r²SCAN gives AlCu$_2$RuSc$_4$ (R$\bar{3}$m) a D(E$_F$) of 0.56 per eV per atom.